Compound; Symmetry; Theory; Colour parameter L*; Colour parameter a*; b* coordinate in CIELAB colour space; Chroma C*
Ag3 Sn1; Pmm2, orthorhombic; r²SCAN; 89; -1; 5; 5
Ag2 La3 Zn1; P4/mmm, tetragonal; r²SCAN; 79; -4; 3; 5
Cu6 Rh1; R-3m, rhombohedral; r²SCAN; 85; 0.00; 4; 4
Al1 Hf6 N1; R-3, rhombohedral; r²SCAN; 77; 1; 5; 5